Computed values

r2SCAN meta-GGA gives fluorine interstitial at the P-core 30-degree Shockley partial in InP [F-43m] (Burgers vector 1/6⟨112⟩, line along ⟨110⟩, glide plane (111), core structure: glide set, with its core atoms paired along the line, one defect per 16.7 Å of line) a F nearest-neighbour distance at the dislocation core (q = -1) of 2.32 Å, a Löwdin Q(F), core site, charge state -1 of -0.57 e, a separation between the most favourable binding site and the centre of the dislocation core in charge state -1 of 0.3 Å and an excess Voronoi volume, in the undecorated dislocation core, of the lowest-energy site for defect charge -1 of 3.2 %.